{"formula": "ordered CrSBr₀.₅Cl₀.₅", "sg": "#25", "xc": "r2SCAN+rVV10", "net magnetic moment μ [μB per atom]": 1.00}
{"formula": "K2ScIO6", "sg": "Fm-3m", "xc": "DFT (PBE)", "net magnetic moment μ [μB per atom]": 0.00}